crystal	symmetry	case	theory	remark	result
diamond cubic Si	Fd-3m	Te on Si's site next to a vacancy of Si, net spin 1 μB at charge -1 and 0 μB at charge -2	HSE06	it has rearranged away from the named sites; such energies were too low in their lab check	vertical electron photoionization energy of the defect in charge state -2 0.38 eV; vertical photoluminescence energy for hole capture at charge -2 0.76 eV
c-In2O3	-	Vac(In) defect, at the In site with 6 O neighbors (average distance 2.19 Å), spin moment 1 μB in the 0 charge state and 0 μB in the -1 charge state	r2SCAN	one charge is never the lowest (negative U); a lower electronic state was found; such energies were too low in their lab check	vertical electron photoionization energy of the defect in charge state -1 1.30 eV
hexagonal La2O3	P-3m1, trigonal	Zn(La) defect, total spin moment of 0 μB in the -1 charge state and 1 μB in the -2 charge state	HSE06	one charge is never the lowest (negative U); such energies were too low in their lab check	vertical electron photoionization energy of the defect in charge state -2 1.95 eV
beta-Ga2O3	C2/m	As on O's site, on the O site with 4 Ga neighbours at a mean 2.01 Å, net spin 0 μB at charge +3 and 1 μB at charge +2, in a metastable form at charge +2	HISS	it has rearranged away from the named sites; one charge is never the lowest (negative U); such values missed their lab check	vertical electron photoionization energy of the defect in charge state +2 3.32 eV
monoclinic ZrO2	P2_1/c, monoclinic	Rh(Zr) defect, N↑ − N↓ equivalent to 1 μB at q = -4 and 0 μB at q = -5, higher-lying local minimum at q = -4	r2SCAN	one charge is never the lowest (negative U); it has rearranged away from the named sites; a lower electronic state was found; such energies were too low in their lab check	vertical electron photoionization energy of the defect in charge state -5 1.50 eV
monoclinic HfO2	-	Pb(Hf) defect, total spin moment of 1 μB in the +1 charge state and 0 μB in the 0 charge state	HSE06	the host also self-traps holes; such energies were too low in their lab check	vertical optical transition energy for hole ionization at q = +1 1.42 eV
wurtzite GaN	-	Ga(i) defect, total spin moment of 0 μB in the +3 charge state and 1 μB in the +2 charge state	HSE06	such energies were too low in their lab check	vertical electron photoionization energy of the defect in charge state +2 2.01 eV; vertical photoluminescence energy for hole capture at charge +2 1.20 eV
beta-Si3N4	-	Vac(N) defect, at the N site with 3 Si neighbors (average distance 1.74 Å), spin moment 1 μB in the -2 charge state and 0 μB in the -3 charge state	r2SCAN	a lower electronic state was found; such energies were too low in their lab check	vertical electron photoionization energy of the defect in charge state -3 1.17 eV; vertical photoluminescence energy for hole capture at charge -3 3.82 eV
4H-SiC	-	Ag(i) defect, total spin moment of 0 μB in the +1 charge state and 1 μB in the 0 charge state	HSE06	one charge is never the lowest (negative U); such energies were too low in their lab check	vertical electron photoionization energy of the defect in charge state 0 1.59 eV; vertical photoluminescence energy for hole capture at charge 0 1.55 eV
sapphire (Al2O3)	-	P(Al) defect, total spin moment of 1 μB in the -3 charge state and 0 μB in the -4 charge state	HISS	one charge is never the lowest (negative U); an unsure charge correction; such values missed their lab check	vertical electron photoionization energy of the defect in charge state -4 3.58 eV; vertical photoluminescence energy for hole capture at charge -4 5.87 eV
α-quartz SiO2	-	As(Si)–Vac(O), N↑ − N↓ equivalent to 0 μB at q = +1 and 1 μB at q = 0, higher-lying local minimum at q = 0	HSE06	such energies were too low in their lab check	vertical electron photoionization energy of the defect in charge state 0 5.63 eV; vertical photoluminescence energy for hole capture at charge 0 2.19 eV
HfZrO4	Pc, monoclinic	Vac(O) defect, on the O sublattice with 2 Hf and 2 Zr neighbours, average bond length 2.19 Å, total magnetization 0 μB for q = 0 and 1 μB for q = -1, in a metastable structure at q = 0	r2SCAN	such energies were too low in their lab check	vertical electron photoionization energy of the defect in charge state -1 1.01 eV
InGaZnO4	P2/m, monoclinic	Ga(i) defect, cation-ordered structure, total magnetic moment 0 μB for q = +3 and 1 μB for q = +2, metastable configuration at q = +3	DD-r2SCAN	the same atoms are lower as another defect; one charge is never the lowest (negative U); such values missed their lab check	vertical electron photoionization energy of the defect in charge state +2 2.06 eV; vertical photoluminescence energy for hole capture at charge +2 2.03 eV
diamond-cubic Ge	-	C(Ge)–H(i), N↑ − N↓ equivalent to 1 μB at q = 0 and 0 μB at q = -1, higher-lying local minimum at q = -1	r2SCAN	such energies were too low in their lab check	vertical electron photoionization energy of the defect in charge state -1 0.27 eV; vertical photoluminescence energy for hole capture at charge -1 0.18 eV